Zn2Mn3O8 [P63mc] / PBE+U / largest local spin magnetic moment μ_spin: 3.130 Bohr magnetons
corundum vanadium trioxide / optB88-vdW / largest local spin magnetic moment μ_spin: 1.029 Bohr magnetons; vs lab value: ordered moment 1.2 μB (for V)
NbTiO4 [P4/mmm] / r2SCAN / largest local spin magnetic moment μ_spin: 0.505 Bohr magnetons
YScGaN3 [P3m1], C_N (next to 3 Ga and 3 Sc), 1 in 12 / PBE / largest local spin magnetic moment μ_spin: 0.250 Bohr magnetons
ilmenite NiTiO3 [R-3], Ta substituting for Ti, 1 in 8 / PBEsol / largest local spin magnetic moment μ_spin: 1.449 Bohr magnetons
Ba3ZrHf2O9 [P4/mmm], neutral V_Ba (site 1 of 2), 30-atom cell / r2SCAN / largest local spin magnetic moment μ_spin: 0.144 Bohr magnetons
Ag2CeYSe4 [C2/m], (100) surface, 12.3 Å film / PBE0 / largest local spin magnetic moment μ_spin: 0.989 Bohr magnetons
MnZn4Se5 [R3m], (11-20) surface, 4.1 Å film / r2SCAN / largest local spin magnetic moment μ_spin: 4.306 Bohr magnetons
Cd3CoS4 [Amm2] / RPBE / largest local spin magnetic moment μ_spin: 2.292 Bohr magnetons
TiBrCl [P4/nmm], (100) surface, 11.5 Å film / TPSS / largest local spin magnetic moment μ_spin: 1.731 Bohr magnetons
LuFeNiB2C [I-4m2] / PBE / largest local spin magnetic moment μ_spin: 0.757 Bohr magnetons
Al2GeSiO7 [Cm], F substituting for O (site 5 of 5), 3.57% F / r2SCAN (remark: doubtful: differences from other cells or methods may come from unequal k-meshes, smearings or other settings) / largest local spin magnetic moment μ_spin: 0.177 Bohr magnetons